At the DFT-PBE level, tin-site indium (site 2 of 2) in Sn2ZnCdO6 (R3) (1 out of 8) shows a net spin moment of the cell of 0.999 μB and a largest spin moment on one atom of 0.083 μB.

According to PBE+U, palladium-site copper in Pd3Mg2O8 (P63mc) (1 out of 6) (remark: doubtful) has a net spin moment of the cell of 0.999 μB and a largest spin moment on one atom of 0.343 μB.

At the DFT-PBE level, zinc-site iron in ZnCdMgO3 (P3m1) (1 out of 4) (remark: doubtful: the moment doesn't fit the electron count, so bands are partly filled on this k-mesh) shows a net spin moment of the cell of 4.346 μB and a largest spin moment on one atom of 3.703 μB.

At the DFT-PBE level, a neutral vacancy on the aluminum sublattice (site 1 of 2) in AlGa2N3 (P3m1) (36-atom host supercell) (remark: doubtful: the moment doesn't fit the electron count, so bands are partly filled on this k-mesh) shows a net spin moment of the cell of 2.102 μB and a largest spin moment on one atom of 0.465 μB.

According to DFT-PBEsol, a neutral vacancy on the antimony sublattice in Al3As2Sb (Imm2) (30-atom host supercell) (remark: doubtful: the moment doesn't fit the electron count, so bands are partly filled on this k-mesh) has a net spin moment of the cell of 0.750 μB and a largest spin moment on one atom of 0.038 μB.

At the DFT-r2SCAN level, fluorine-site oxygen (next to 1 Hg) in HgCs2F4 (I4/mmm) (at a (001) biaxial strain of -1.5% (ordered structure's axes), site fraction 1/20) shows a net spin moment of the cell of 1 μB and a largest spin moment on one atom of 0.387 μB.

At the optB88-vdW level, a neutral vacancy on the molybdenum sublattice in MoWO6 (P4mm) (32-atom host supercell) (remark: doubtful) shows a net spin moment of the cell of 4.002 μB.

According to DFT-r2SCAN, nitrogen-site oxygen (site 1 of 4) in Ge3Si3N8 (C2) (12.5% O-doped) (remark: doubtful) has a net spin moment of the cell of 0.984 μB.

According to DFT-PBEsol, neutral antisite titanium on the platinum sublattice in half-Heusler SnPtTi (F-43m) (24-atom host supercell) has a net spin moment of the cell of 4 μB and a largest spin moment on one atom of 1.148 μB.

At the PBE+D3(BJ) level, bromine-site tellurium in BiBr3 (P-31m) (5.56% Te-doped) shows a net spin moment of the cell of 0.999 μB and a largest spin moment on one atom of 0.417 μB.

At the PW91 level, a neutral vacancy on the tellurium sublattice (next to 3 As) in Ge2As2Te5 (P-3m1) (36-atom host supercell) (remark: doubtful: the moment doesn't fit the electron count, so bands are partly filled on this k-mesh) shows a net spin moment of the cell of 1.536 μB and a largest spin moment on one atom of 0.131 μB.

According to DFT (LDA), vanadium-site manganese in VFe2N3 (P3m1) (1 out of 4) (remark: doubtful) has a net spin moment of the cell of 1.17 μB.

According to HSEsol, neutral antisite selenium on the molybdenum sublattice (next to 6 Te) in MoSeTe (P-6m2) (24-atom host supercell) (remark: doubtful) has a net spin moment of the cell of 0.500 μB and a largest spin moment on one atom of 0.092 μB.

At the DFT-PBE level, a neutral vacancy on the scandium sublattice (site 1 of 2) in Sc3GaO6 (R-3) (40-atom host supercell) shows a net spin moment of the cell of 3 μB and a largest spin moment on one atom of 0.250 μB.

At the DFT-r2SCAN level, phosphorus-site tin (next to 1 Al and 3 Ga) in AlGa2P2As (P3m1) (25% Sn-doped) (remark: doubtful) shows a net spin moment of the cell of 0.306 μB and a largest spin moment on one atom of 0.078 μB.

According to PBE+U, a neutral Li-on-Cr antisite in LiCrTiO4 (Imma) (28-atom cell) has a net spin moment of the cell of 3.001 μB and a largest spin moment on one atom of 2.919 μB.

At the DFT-r2SCAN level, a neutral vacancy on the strontium sublattice in Sr2BaO3 (P-3m1) (24-atom host supercell) shows a net spin moment of the cell of 2 μB and a largest spin moment on one atom of 0.217 μB.

At the DFT (LDA) level, a neutral lithium interstitial in ZrHfO4 (P-4m2) (24-atom host supercell) (remark: doubtful) shows a net spin moment of the cell of 0.010 μB and a largest spin moment on one atom of 0.001 μB.

According to DFT-PBEsol, germanium-site aluminum in GeSiO4 (C2221) (1 out of 4) has a net spin moment of the cell of 1 μB and a largest spin moment on one atom of 0.141 μB.

According to PW91, Ga substituting for C in CsCNS (Pnma) (1 in 8) has a net spin moment of the cell of 1 μB and a largest spin moment on one atom of 0.773 μB.

At the vdW-DF2 level, a neutral vacancy on the fluorine sublattice (next to 4 Cs and 2 K) in KCsF2 (P4/mmm) (32-atom host supercell) (remark: doubtful) shows a net spin moment of the cell of 0.012 μB and a largest spin moment on one atom of 0.002 μB.

According to DFT-PBE, manganese-site copper in MnCs2Te2 (C2/c) (1 out of 6) has a net spin moment of the cell of 4 μB and a largest spin moment on one atom of 4.103 μB.

At the DFT-PBEsol level, a neutral vacancy on the aluminum sublattice (next to 4 P) in Al2In2P3As (P1) (+0.5% biaxial epitaxial strain on (001) (ordered-phase indexing), 32-atom simulation cell) (remark: doubtful) shows a net spin moment of the cell of 0.221 μB and a largest spin moment on one atom of 0.035 μB.

At the DFT-PBE level, a neutral vacancy on the zinc sublattice in Al2ZnS4 (Fd-3m) (28-atom host supercell) (remark: doubtful: the moment doesn't fit the electron count, so bands are partly filled on this k-mesh) shows a net spin moment of the cell of 1.221 μB and a largest spin moment on one atom of 0.123 μB.